DFT results

Formula, System, Theory, Remark, Result
LaF₃(0001) surface, "ligand transfer F* + TiCl4 → Cl* + TiFCl3, which hands Cl to a top La atom (originally bonded to 9 F; already with 2 Cl in place of as many F), simulation cell with a 1.33 nm² cross-section parallel to the surface", RPBE//r2SCAN+rVV10, not checked against measurements; other bonds change too, "ΔEr from isolated reactants to desorbed products -0.09 eV; ΔE from separated reactants to adsorbed products, prior to desorption 0.02 eV; E_des of the gaseous product -0.10 eV"
"dissociation of adsorbed SiH₂I₂ into adsorbed SiHI₂ and H on the I-covered, Si-terminated CoSi₂(111) surface (6.3 I nm⁻²)", 1.12 nm² of surface per periodic cell, RPBE//rev-vdW-DF2, not checked against measurements; the layer rearranges into a lower form than its reference; the layer has a lower arrangement that the search missed, ΔEr (each adsorbed species calculated separately) 0.51 eV
amorphous-phase As₂Se₃, "reaction As-As + HCl → As-Cl + H-As of one molecule with one As-As bond, avg. over 3 typical bond sites", r2SCAN on r2SCAN+rVV10 geometries, the same calculation in r2SCAN+rVV10 missed its lab check on reaction energies; a learned potential made the glass; many such bonds gave no path; at some sites the attacked bond doesn't fully break, reaction energy relative to the gas-phase molecule and the pristine glass (negative = exothermic) 0.56 eV
the reaction Al(CH3)3* → Al(CH3)2* + CH3* on Al/Sc-terminated Al3Sc(111) precovered with 2.5 acac per nm², "2.03 nm² cell, acac: acetylacetonate", r2SCAN+rVV10//rev-vdW-DF2, "this method puts whole depositions too far uphill; the layer rearranges into a higher form than its reference, and a lower one may exist", ΔEr (each adsorbed species calculated separately) -0.52 eV
(101) surface of α-cristobalite SiO₂ with 4.9 Q³ silanols per nm², "reaction O-AlBr2* + NH3 → O-AlBr(NH2)* + HBr (co-reactant's ligand exchange; following O-H* + AlBr3 → O-AlBr2* + HBr; the grafted Al is bonded to one O and one OH of the surface), calculated in a cell of 1.63 square nanometers", rev-vdW-DF2//r2SCAN+rVV10, not checked against measurements, ΔE from infinitely separated reactants to infinitely separated products for the best of the sites tested 0.64 eV
amorphous-phase SnO₂, "reaction Sn-O + NH3 → Sn-NH2 + H-O of one molecule with one Sn-O bond, lowest identified by screening such bonds", r2SCAN on r2SCAN+rVV10 geometries, the same calculation in r2SCAN+rVV10 missed its lab check on reaction energies; a learned potential made the glass; the search is unsure in glasses with a metal, reaction energy relative to the gas-phase molecule and the pristine glass (negative = exothermic) -0.60 eV
the reaction Hf(NH)F2* → Hf(NH)F* + F* on Hf/N-terminated HfN(100), -, optB88-vdW//rev-vdW-DF2, this method puts whole depositions too far uphill, ΔEr (each adsorbed species calculated separately) 0.01 eV
reaction Al(CH3CH(CH2)CH3)(Me-amd)* → Al(Me-amd)* + CH3CH(CH2)CH3* on Al-terminated NiAl(100), "Me-amd: N,N'-dimethylacetamidinate", optB88-vdW//rev-vdW-DF2, this method puts whole depositions too far uphill, ΔEr (each adsorbed species calculated separately) -0.01 eV
(0001)-oriented Ru surface carrying 25% of a monolayer of O in hcp hollows with 2×2 ordering, "reaction TiCl4 → TiCl3* + Cl* (dissociative adsorption), cell cross-section 1.01 nm² parallel to the surface", rev-vdW-DF2//r2SCAN+rVV10, not checked against measurements; the product has a lower form, "E_rxn (product vs. separated reactants) -2.16 eV; energy of reaction from isolated reactants to product, at the best site identified -2.45 eV"
the reaction C2H4* → CH2CH* + H* on Si/Ti-terminated Ti5Si3(0001), -, r2SCAN+rVV10//rev-vdW-DF2, "not checked against measurements; run without spin, with rev-vdW-DF2's change with spin added; the program warned about an electronic state", ΔEr (each adsorbed species calculated separately) -1.12 eV
otherwise clean Ge(001)-2×1, "reaction SiCl3* → SiCl2* + Cl* (decomposition of an adsorbed fragment; the group's Cl moves to a surface Ge atom that is two bonds from its site, and its Si atom bonds to a surface Ge atom that is two bonds from its site) at the two atoms of one dimer (Ge-SiCl3 and Ge-Cl), 2.56 nm² cell", HSE06-D3(BJ)//r2SCAN+rVV10, "not checked against measurements; a state with two lone dangling bonds may have a lower, spin-polarized form", energy of reaction 0.49 eV
AlBrI* → AlBr* + I* over the clean Al-terminated D023-ZrAl₃(110) surface, -, RPBE//rev-vdW-DF2, this method puts whole depositions too far uphill, ΔEr (each adsorbed species calculated separately) -0.04 eV
the reaction SiH2I2* → SiH2I* + I* on Ru/Si-terminated CsCl-type RuSi(110) precovered with 14.4 Si per nm², 0.97 nm² cell, optB88-vdW//rev-vdW-DF2, not checked against measurements; the surface itself rearranges, ΔEr (each adsorbed species calculated separately) -0.82 eV
clean iridium (111) surface, "reaction OMe* → O* + CH3* (ligand's decomposition on a metal; following MeOH → OMe* + H), cell cross-section 1.02 nm² parallel to the surface", rev-vdW-DF2//r2SCAN+rVV10, not checked against measurements, "energy of reaction -0.19 eV; E_rxn to the product, at the best site located -0.49 eV"
reaction H2* → 2 H* on Al/Cu-terminated θ-CuAl2(101), -, r2SCAN+rVV10//rev-vdW-DF2, not checked against measurements, ΔEr (each adsorbed species calculated separately) -0.78 eV
amorphous InGaZnO₄ with a surface OH density of 6.9 nm⁻², "reaction O-H* + Zr(NEtMe)4 → O-Zr(NEtMe)3* + HNEtMe (first ligand exchange), calculated in a cell of 1.16 square nanometers", rev-vdW-DF2//r2SCAN+rVV10, not checked against measurements; one patch of a glass that a learned potential made, ΔE from infinitely separated reactants to infinitely separated products for the best of the sites tested -2.10 eV
reaction Si₃H₈* + F* → SiH₃SiH₂SiH₂* + HF* on Mo/Si-terminated tetragonal MoSi₂(110), -, RPBE//rev-vdW-DF2, not checked against measurements; an adsorbate has partly split; a bond is so stretched that an adsorbate may be little more than its pieces, ΔEr (each adsorbed species calculated separately) 0.74 eV
cleavage of adsorbed HCHO to adsorbed HCO plus adsorbed H on Mo(110) precovered to 1.1 PhMe per nm², 1.75 nm² of surface per periodic cell, r2SCAN+rVV10//rev-vdW-DF2, not checked against measurements, ΔEr (each adsorbed species calculated separately) -0.52 eV
reaction Al(C2H5)(dmap)* → Al(dmap)* + C2H5* on Al-terminated Ni2Al3(10-11), dmap: 1-dimethylamino-2-propoxide, RPBE//rev-vdW-DF2, this method puts whole depositions too far uphill, ΔEr (each adsorbed species calculated separately) -0.14 eV
hydrogen loss from adsorbed SiH₂CH₃ (SiH₂CH₃* → SiHCH₃* + H*) on the Si/Ti-terminated C54-TiSi₂(131) slab with bulk axes a < b < c, -, optB88-vdW//rev-vdW-DF2, not checked against measurements, ΔEr (each adsorbed species calculated separately) -0.05 eV
reaction Rh(C2H4)2(acac)* → Rh(CH3C(O)CHC(CH2)O)(C2H4)2* + H* on Rh(111) precovered with 15.9 Si per nm², "1.57 nm² cell, acac: acetylacetonate", RPBE//rev-vdW-DF2, this method puts whole depositions too far uphill, ΔEr (each adsorbed species calculated separately) 0.36 eV
borophosphosilicate glass with three B and two P to 14 Si (modelled as Si28B6P4O75), "reaction P-O + HCl → P-Cl + H-O of one molecule with one P-O bond, at one 1.57 Å bond picked for a low transition state, with the attacked P bonded to 4 O, and the leaving O to 1 P and 1 Si at an angle of 151° to the bond", r2SCAN on r2SCAN+rVV10 geometries, the same calculation in r2SCAN+rVV10 missed its lab check on reaction energies; the glass is a bond-switching model, reaction energy relative to the gas-phase molecule and the pristine glass (negative = exothermic) 0.09 eV
otherwise clean Si₀.₅Ge₀.₅(001)-2×1 with its in-plane lattice constant fixed to that of Si (strain −2.0%), "reaction SiHCl* → SiCl* + H* (decomposition of an adsorbed fragment; the group's H moves to a surface Si atom that is two bonds from its site) bridging the two atoms of one dimer (Si and Si), cell cross-section 2.36 nm² parallel to the surface", HSE06-D3(BJ)//r2SCAN+rVV10, not checked against measurements; one random arrangement of the alloy, energy of reaction 0.22 eV
bare (100)-oriented MgO substrate, "etch step PF3(g) → F (on 2 Mg) + PF2 (on 2 Mg and 1 O), with the surface's Mg-O parted (PF3 breaking its P-F bond), computational cell spanning 1.41 nm² in the surface plane", r2SCAN+rVV10, not checked against measurements; the product is barely a minimum, energy of reaction (infinitely separated reactants to product) -0.31 eV
α-AlF₃(011̄2) at the pentacoordinated surface site, "ligand transfer F* + TiCl4 → Cl* + TiFCl3, which hands Cl to a top Al atom (originally bonded to 5 F; already with 1 Cl in place of as many F), simulation cell with a 1.92 nm² cross-section parallel to the surface", ωB97M-V//r2SCAN+rVV10, not checked against measurements; other bonds change too; the ligand ends on another atom, ΔEr from isolated reactants to desorbed products 0.06 eV
the reaction Si3H8* → SiH3SiHSiH3* + H* on Ni-terminated δ-Ni2Si(100) (axes b < a < c) precovered with 2.9 PF3 per nm², 1.05 nm² cell, RPBE//rev-vdW-DF2, "not checked against measurements; the layer rearranges into a higher form than its reference, and a lower one may exist; an adsorbate has partly split; it may split as it lands", ΔEr (each adsorbed species calculated separately) -0.30 eV
"elementary step HCHO* → HCO* + H* on the Al/Cu-terminated η2-CuAl(001) surface, with cell axes ordered b < c < a", -, r2SCAN+rVV10//rev-vdW-DF2, not checked against measurements, ΔEr (each adsorbed species calculated separately) 0.73 eV
4H-SiC(0001) slab whose top-layer Si atoms are each capped with a single H, "etch step (*C)SiF3 + HF(g) → *CH + SiF4(g) (HF breaking the last Si-C back bond; once the site has reacted with 2 HF), computational cell spanning 0.98 nm² in the surface plane", HSE06-D3(BJ)//r2SCAN+rVV10, not checked against measurements; may include the relief of strain in an etched pit; on the hexagonally stacked one of this polytype's two terraces; other bonds change too, relative energy of the separated products (separated reactants = 0) -2.88 eV; reaction energy before product desorption (relative to isolated reactants) -3.25 eV; desorption energy of the gas-phase product 0.36 eV
"Si(100)-(2×1) slab fully Cl-capped at the dimers, one Cl per dimer atom", "etch step (*Si)SiCl3 + Br(g) → *Si• + SiBrCl3(g) (Br• breaking the last Si-Si back bond; once the site has reacted with 2 Cl2), simulation cell with a 1.18 nm² cross-section parallel to the surface", RPBE//r2SCAN+rVV10, not checked against measurements; includes the strain of a crowded layer; its electronic state is in doubt; without the halogen atom's spin-orbit coupling, "ΔE from separated reactants to adsorbed products, prior to desorption -5.11 eV"
the reaction CHCHCHCHC* → CCHCHCHC* + H* on Al/Ru-terminated RuAl(110), -, RPBE//rev-vdW-DF2, not checked against measurements, ΔEr (each adsorbed species calculated separately) -0.60 eV
(101̄0) face of beta-Si₃N₄ carrying 4.5 NH₂ and 4.5 NH groups per square nanometer, "etch step (*N)3Si(NH2) + HF(g) + H2O(g) → (*N)2SiF(NH2) + *NH + H2O(g) (HF breaking the Si-N back bond, with H2O as the proton's relay), computational cell spanning 1.32 nm² in the surface plane", rev-vdW-DF2//r2SCAN+rVV10, not checked against measurements, "relative energy of the separated products (separated reactants = 0) -0.48 eV; reaction energy E_rxn (separated reactants to separated products, best of the sites sampled) -0.77 eV"
amorphous-phase GeSe₂, "reaction Ge-Se + H2S → Ge-SH + H-Se of one molecule with one Ge-Se bond, for one representative 2.36 Å Ge–Se bond, attacked Ge coordinated by 4 Se, leaving Se by 2 Ge, Ge–Se–Ge angle 102°", PBE0-D3(BJ) on r2SCAN+rVV10 geometries, the same calculation in r2SCAN+rVV10 missed its lab check on reaction energies; a learned potential made the glass, reaction energy relative to the gas-phase molecule and the pristine glass (negative = exothermic) 0.38 eV